Computed values

We ran r²SCAN on Si: silicon with 2 B, 1 F and 1 H added, and 1 Si removed, in charge state −1, structure 3e340c and found that its E − E<sub>initial</sub> is -1.78 eV.